The vacancy-Si pair (VIn–SiIn) in ZB indium phosphide (Cs geometry, charge q = -2) was studied in DFT-r2SCAN (remark: further local modes may be missing), where its average distance between the defect Si and its 4 neighbouring P atoms in a supercell of 64 lattice sites sampled at a single k-point equals 2.311 Å and its total spin magnetic moment equals 0 Bohr magnetons.